Crystal  Symmetry  Theory  Cell parameter a [Å]  Unit-cell edge length b [Å]  Lattice parameter c [Å]
Os₃Ag₃K₃ICl₁₇  P1  DFT (PBEsol)  9.097  9.498  9.583